Computed values

[r2SCAN+rVV10] hydroxylated hexagonal La₂O₃(0001) (10.0 OH/nm²), N atom (in C6H6N; bonded to H and C, and to 2 La of the surface) of the adsorbed product of the step OH* + aniline → NHPh* + H2O, adsorption density 0.83 nm⁻² (remark: one of several forms of this termination; the surface is metastable, as it has a lower form; the product may have lower forms): bond distance R(N–H) = 1.02 angstrom, bond distance R(N–C) = 1.36 angstrom, smallest r(N–La) to a substrate atom = 2.61 angstrom, longest N–La bond length to the surface = 2.78 angstrom, height above the topmost non-hydrogen atom of the adsorbate-free surface = 0.2 angstrom
[r2SCAN+rVV10] AlN(10-10), with one NH2 on each top Al and one H on each top N, N atom (in H7N3Ta; bonded to 2 H and Ta; one of 2 alike) of the adsorbed product of the step N-H* + N-Ta(NH2)4* → (N)2Ta(NH2)3* + NH3 (earlier: TaCl5 binds at N-H and loses Cl as HCl, then NH3 replaces the grafted group's Cl with NH2, releasing HCl (four times)), coverage 1.08 per nm² (remark: one NH2 had gained or lost an atom beforehand, which the equation doesn't show; the product may have lower forms): bond distance R(N–H) = 1.01 angstrom, bond distance R(N–Ta) = 2.02 angstrom, height above the topmost non-hydrogen atom of the adsorbate-free surface = 2.6 angstrom
[r2SCAN+rVV10] clean Ge(100)-p(2×2) with buckled dimers, N atom (in H3N2; bonded to H and N, and to Ge of the surface) of the adsorbed product of the step N2H4 → NHNH2* + H* (N2H4 dissociates at a bond to H), adsorption density 0.78 nm⁻² (remark: the product may have lower forms): bond distance R(N–H) = 1.02 angstrom, d_N-N = 1.45 angstrom, N(adsorbate)-Ge(surface) bond distance = 1.94 angstrom, height above the topmost non-hydrogen atom of the adsorbate-free surface = 1.2 angstrom